LAK on r2SCAN geometries predicts that a Ga atom (bonded to 4 O; 3.36 Å from the defect) at an O vacancy holding two H (charge +2; as one H on metal and a hydroxyl; the missing O was bonded to 2 Ga and 1 Zn; nearest metals Ga at 1.5 Å, Zn at 2.4 Å, Ga at 2.5 Å, Zn at 3.1 Å and Zn at 3.3 Å) in gallium zinc oxide (amorphous, 1 Ga per 1 Zn) (remark: such values missed their lab check; a learned potential made the glass) has a quadrupole coupling C_Q of ⁷¹Ga of 15.3 MHz.
r2SCAN on r2SCAN+rVV10 geometries gives a T-phase (P42/nmc) ZrO₂ (101) film with 6 layers of metal ions and vacuum on both sides (indexed on a 3.6 × 3.6 × 5.2 Å cell, with 2 H2O taken up on each face, doped with 2 Al for Zr and 1 O vacancy per 45 Å² cell, dopants in the middle layers) (remark: not checked against measurements; the doped film is only metastable; sensitive to the arrangement of H) a magnitude of the change on doping in the vacuum-level step of 0.60 eV.
binary-encounter-Bethe (BEB) theory on G0W0 levels//ωB97X-D3(BJ) gives gaseous VCl3I (name: trichloroiodovanadium) (remark: not checked against measurements) a total electron-impact ionization cross section at 70 eV of 18.5 Å², a total electron-impact ionization cross section at 100 eV of 17.7 Å², a total electron-impact ionization cross section at 200 eV of 13.7 Å², a total electron-impact ionization cross section at 500 eV of 7.90 Å² and a total electron-impact ionization cross section at 1000 eV of 4.75 Å².
HSE06 predicts that the Tc_Sn defect in rutile tin dioxide in P4₂/mnm (charge +1, spin 1, about C2h symmetry, nucleus: O with 1 Tc at 1.95 Å and 2 Sn at 2.14 Å, 1.95 Å from the atom with the most spin, mean of 2 alike) has a principal ¹⁷O hyperfine value (smallest in size) of 2.96 MHz, a principal ¹⁷O hyperfine value (middle in size) of -4.01 MHz, a principal ¹⁷O hyperfine value (largest in size) of 9.70 MHz and a core-polarization part of the isotropic ¹⁷O hyperfine coupling of -1.10 MHz.
r2SCAN+rVV10//rev-vdW-DF2 gives oxygen loss from adsorbed MoO₂Br (MoO₂Br* → MoOBr* + O*) on the Mo/Si-terminated (110) slab of tetragonal MoSi₂ (remark: the same calculation in rev-vdW-DF2 missed its lab check; only an estimate, as no saddle converged) an activation barrier from the adsorbed reactant of 0.26 eV.
RPBE//rev-vdW-DF2 predicts that the ligand dissociation step Ni(cyclo[CCHCHCHCH])(CH₂CHCH₂)(ad) → cyclo[CCHCHCHCH](ad) + Ni(CH₂CHCH₂)(ad) on the Al-terminated (101̄1) facet of Ni₂Al₃ (remark: this method puts whole depositions too far uphill; an adsorbate's ring lies on the surface, and has nearly left its metal) has a reaction energy (each species adsorbed separately) of -0.46 eV.
ωB97M-V/SMD//B3LYP-D4 gives the aqueous cleavage of the Ge-O bond of Ge(OH)3-OSiH3 (a cluster model of SiGe's oxide) by F⁻ (2 further explicit waters, etchant at 1 mol/L, associative path) (remark: this method missed its lab check; the change with temperature is unreliable) a Gibbs energy barrier at 80 °C (largest rise from the reactants or any minimum reached first) of 58.0 kJ/mol and a log10 of the Eyring rate per bond in s⁻¹ (80 °C, 1 mol/L of etchant) of 4.3.
r2SCAN gives the Si_N defect in wurtzite indium nitride a Bader charge of the Si atom (defect charge +3) of 2.52 e.
HSE06-D3(BJ)//r2SCAN+rVV10 gives the reaction O-Ta(NMe2)4* + H2O → O-Ta(NMe2)3(OH)* + HNMe2 (co-reactant's ligand exchange; following O-H* + Ta(NMe2)5 → O-Ta(NMe2)4* + HNMe2; the grafted Ta is bonded to one O of the surface) on hydroxylated α-Al₂O₃(0001) (15.3 bridging OH nm⁻²) (1.37 nm² cell) (remark: r2SCAN+rVV10 missed its lab check on barriers; a higher saddle may lie on the way) an activation barrier (from the adsorbed state) of 0.78 eV, a transition-state energy (relative to the separated reactants) of 0.16 eV and a reverse barrier (from the adsorbed products) of 1.32 eV.
r2SCAN+rVV10 predicts that a shorted capacitor of tetragonal (P4mm) BaTiO3 (001) between Pt(001) electrodes (17 cation planes thick, ending in TiO2, fcc Pt strained to fit the film, abrupt single-domain model, with Nb in place of all the outermost cations at its top interface, polarized toward the top interface, planes counted from the interface that the polarization points away from) (remark: not checked against measurements) has a mean cation Bader charge in cation plane 1 of 2.18 e, a mean cation Bader charge in cation plane 2 of 1.57 e, a mean cation Bader charge in cation plane 3 of 2.28 e, a mean cation Bader charge in cation plane 4 of 1.56 e, a mean cation Bader charge in cation plane 5 of 2.28 e and a mean cation Bader charge in cation plane 6 of 1.56 e.
HSE06 predicts that Li_Ga–S_O in beta-gallium oxide (charge +1, spin 1/2, on the Ga site with 4 O at a mean 1.84 Å and the O site with 3 Ga at a mean 1.91 Å, about C1 symmetry, nucleus: Ga with 4 O at 1.81 to 1.94 Å, 2.94 Å from the atom with the most spin) (remark: this charge is never the stable one; the isotropic part lacks core polarization) has an isotropic ⁶⁹Ga hyperfine coupling a of 19.3 MHz and an axial ⁶⁹Ga hyperfine coupling b (A∥ = a + 2b) of 2.88 MHz.
r2SCAN gives an O atom (bonded to 4 In; 3.11 Å from the defect) at interstitial H (charge -1; as H on metal; nearest metals In at 1.8 Å, Zn at 2.2 Å, In at 2.8 Å, In at 3.2 Å and In at 3.2 Å) in amorphous In-Ga-Zn oxide (In:Ga:Zn = 10:1:1) (remark: such values missed their lab check; a learned potential made the glass; usually not the lowest form at this charge; includes a lasting rearrangement of the glass) a quadrupole coupling C_Q of ¹⁷O of 1.47 MHz and a field-gradient asymmetry η of 0.54.
PBEsol + Landauer transport gives P at the Σ17 (410) symmetric tilt grain boundary about [001] in fcc Cu (substituting for Cu, 1.26 solute atoms per nm²) (remark: the same calculation in r2SCAN missed its lab check on pure metals' clean boundaries; may not be converged) a specific resistance added to the clean boundary's of 0.098 fΩ m², a specific resistance of 0.226 fΩ m², a mean electron reflection probability of 20.5 % and a Landauer conductance per area of 0.9056 ×10¹⁵ S/m².
HSE06 on r2SCAN geometries gives carbon-doped P6₃mc InN with 2.78% substitution on the indium sublattice (8.9×10²⁰ dopant atoms/cm³) (periodic array of neutral dopants, at the undoped r2SCAN lattice, site symmetry m, no spin-orbit coupling) (remark: not checked against measurements) a number of free electrons per dopant of 1 and a theoretical band gap of the undoped host of 0.660 eV.
r2SCAN gives Fe interstitial migration in hafnium (Hf) in P6₃/mmc a magnetic moment of Fe (at the transition state) of 0 μB, a relaxation volume (at the transition state) of 13.7 Å³ and a shortest Fe-Hf distance (at the transition state) of 2.19 Å.
r2SCAN with half a core hole predicts that an O atom (neighbours Ga at 2.01 Å (which has 5 O), In at 2.16 Å (5 O), In at 2.24 Å (4 O), In at 2.34 Å (6 O); 2.62 Å from the defect) at an O vacancy (charge +2; the missing O was bonded to 2 In and 1 Ga; nearest metals In at 2.3 Å, In at 2.4 Å, Ga at 3.3 Å, In at 3.4 Å and In at 3.6 Å) in indium gallium oxide (amorphous, 1 In per 1 Ga) (1 eV broadening, energy scale calibrated to ZnO's measured peak) (remark: such values missed their lab check; a learned potential made the glass) has an onset of the O K-edge absorption (where the cross-section reaches 0.25 Mb) of 531.48 eV, a centroid of the O K-edge absorption (over 528 to 548 eV) of 538.24 eV, a peak energy of the O K-edge absorption (1st of 4 peaks) of 533.1 eV, a peak energy of the O K-edge absorption (2nd of 4 peaks) of 534.8 eV, a peak energy of the O K-edge absorption (3rd of 4 peaks) of 540.3 eV and a peak energy of the O K-edge absorption (4th of 4 peaks) of 546.7 eV.